Computed values

| formula | symmetry | theory | result |
|---|---|---|---|
| ZnPbSiO4 | Pna2_1 | r²SCAN | bulk modulus 56 GPa |
| ZrMgN2 | P6_3/mmc | r²SCAN | density 5.24 g/cm³; energy above competing phases 202 meV/atom; cohesive energy 5.65 eV/atom |